Computed values

r2SCAN ΔSCF on r2SCAN+rVV10 geometries predicts that a surface Zn atom (bonded to 4 O; 2.5 Å below the adsorbate-free surface's top heavy atom) beside intact adsorbed InCl3 on amorphous InGaZnO4 with 6.9 OH groups/nm² (adsorbate coverage of 0.86 per nm²) (remark: its lab check passed, but had no case like this; one small patch, and a learned potential made the glass; the surface is metastable, as it has a lower form; partly dissociated, with a bond stretched by over 18%; its calibration, in a metal, may not carry over; a bond of the surface opens) has a core-level Zn 2p3/2 binding energy (from the vacuum level of the adsorbate-free surface, calibrated to one measured line) of 1026.02 eV. r2SCAN ΔSCF on r2SCAN+rVV10 geometries gives a surface Zn atom (bonded to 3 O, and to N of the adsorbate; 0.1 Å above the adsorbate-free surface's top heavy atom; one of 3 alike) beside the adsorbed product of the step Hf(NMe2)3* → Hf(NMe2)2* + NMe2* (earlier: Hf(NMe2)4 dissociates at its bond to NMe2) on clean wz-ZnO(10-10) surface (adsorbate coverage of 0.75 per nm²) (remark: its lab check passed, but had no case like this; its calibration, in a metal, may not carry over; the product may have lower forms) a core-level Zn 2p3/2 binding energy (from the vacuum level of the adsorbate-free surface, calibrated to one measured line) of 1026.41 eV.